crystal & space group & case & functional & remark & result \\
\hline
bare Ru(0001) surface & - & Cl atom (bonded to 3 Ru of the surface) of reacted SiCl4 (split into Cl3Si (on Ru) and Cl (on Ru)), surface coverage 0.99 nm⁻² & r²SCAN on r²SCAN+rVV10 geometries & other products may be lower & ground-state Bader charge of Cl -0.47 e; Cl Bader charge (core-hole state, incl. hole charge) -0.03 e; number of electrons gained by the adsorbate on core-hole formation from Bader analysis, which overestimates the charge transfer 0.62 \\
RuSi & Pm-3m & Ru vacancy & PBEsol + dilute-defect thermodynamics & the same calculation in r2SCAN missed its lab check on diffusion in compounds & E$_{f}$^eff (300 °C, stoichiometric) 0.84 eV; apparent defect formation energy at 300 °C, 0.2 at.% excess Ru 1.68 eV; apparent defect formation energy at 300 °C, 0.2 at.% excess Si 0.00 eV \\
amorphous SiO$_{2}$ with a methylated surface, used as a model of SiOCH, having 2.8 Si-CH$_{3}$ and 1.4 OH per square nanometer & - & reaction O-H* + HfCp2Cl2 → O-Hf(C5H5)Cl2* + CpH (HfCp2Cl2 = dichlorobis(cyclopentadienyl)hafnium), supercell area of 1.45 nm² & r²SCAN+rVV10 & this method missed its lab check on barriers; a lower path may exist; one patch of a glass that a learned potential made; the slab may have a lower form & reaction barrier from the adsorbed state 1.21 eV; TS energy relative to separated reactants 0.32 eV \\
amorphous In-Ga-Zn oxide (In:Ga:Zn = 4:2:3) & - & In atom (with a share of the trapped electrons; neighbours O at 2.11, 2.15, 2.27 and 2.45 Å; nearest metal Ga at 2.71 Å; 1.77 Å from the defect) at an O vacancy holding one H (charge -1; as H on metal; the missing O was bonded to 1 In, 1 Ga and 1 Zn; nearest metals Ga at 1.4 Å, In at 1.8 Å, Zn at 2.2 Å, In at 3.2 Å and Zn at 3.3 Å) & r2SCAN & a learned potential made the glass; it may ionize in a larger cell; metals trap two of the electrons, and in HSE06 such forms are almost never as stable as charge +1 & sphere-projected s population difference for the same atom (defective minus defect-free) 0.15 \\
gaseous MeCN & - & name: acetonitrile & r²SCAN-D4//ωB97X-D3(BJ) & - & adiabatic IP 11.68 eV \\
isolated slab with 6 metal-atom layers built from bulk ferroelectric Pca21 Hf$_{0.5}$Zr$_{0.5}$O$_{2}$ in the (100) orientation & - & polar axis c, Hf and Zr in alternate planes, 1×2 cell, bare, doped with 2 La for Hf and 1 O vacancy per 51 Å² cell, dopants in the middle layers & PBEsol on r²SCAN+rVV10 geometries & not checked against measurements; the doped film is only metastable & dopant solution energy (source: hexagonal La$_{2}$O$_{3}$, sink: monoclinic HfO$_{2}$) 0.779 eV per La \\
protonolysis reaction SiH$_{2}$Cl$_{2}$(g) + H$_{2}$O$_{2}$(g) → SiH$_{2}$ClOOH(g) + HCl(g) & - & - & r²SCAN-D4//ωB97X-D3(BJ) & the same calculation in ωB97M-V missed its lab check on activation energies; part of the path wasn't followed, so the barrier may be higher & ΔH‡ (298 K, singlet path, vs. separated reactants) 49.6 kJ mol⁻¹ \\
BH$_{3}$ on the bare (101) surface of anatase TiO$_{2}$ & - & molecular adsorbate, areal density 0.86 nm⁻² & ωB97M-V//r²SCAN+rVV10 & not checked against measurements & ΔE$_{ads}$ relative to ½ B$_{2}$H$_{6}$(g) -0.46 eV \\
porous OSG (SiCOH) network of composition Si$_{27}$C$_{18}$O$_{45}$H$_{54}$ with three Si atoms for every two methyl groups & - & one Kr atom, energetically preferred site in one glass model, centered 2.85 Å from the nearest atom of the unperturbed network, closest approach Kr–H at 3.07 Å, guest at rest & r²SCAN+rVV10 & the glass is a bond-switching model & net charge on the Kr atom by Bader partitioning 0.01 e; maximum displacement magnitude among the glass matrix atoms 0.29 Å; deformation energy of the glass 0.00 eV \\
thermal ALD of RuAl on Al-terminated RuAl(100) from Ru(acac)2(CO)2, then Al(CH3)3 & - & doses: 10 Pa for 2 s then 100 Pa for 10 s, with 5 s purges, acac: acetylacetonate & a mean-field microkinetic model on RPBE//rev-vdW-DF2 (worse than guessing on published processes) & this model missed its lab check; the model has no sink for the precursor's carbon, so any that stays limits growth; saturation is unsure, as dense layers rebuild the surface; no growth of RuAl, with solid C favoured; that may be false, as this functional puts deposition too far uphill & net number of Al atoms deposited per unit area per cycle at 100 °C 0.00 atoms/nm²; net number of Ru atoms deposited per unit area per cycle at 100 °C 0.00 atoms/nm² \\
the reaction CCHCHCHCCHCH2CO* → CCHCHCHCCCH2CO* + H* on Rh(211) & - & - & rev-vdW-DF2 & - & C–H distance in the transition state, breaking bond 1.52 Å; rigid-slab imaginary frequency at the first-order saddle point, given as a positive number 758 cm^-1; transition-state net Bader charge of the adsorbate -1.07 e; ZPE correction to the forward barrier -0.15 eV \\
reaction of the OH⁻ anion with Si(NH$_{2}$)$_{3}$–NHCH$_{3}$ (model compound for SiCN) that cleaves the Si–N linkage in water & - & associative pathway, 3 additional explicit waters, etchant concentration 1 mol/L & ωB97M-V/SMD//B3LYP-D4 & this method missed its lab check & electronic energy of the exit-channel complex relative to the separated-reactant asymptote -104.2 kJ mol⁻¹ \\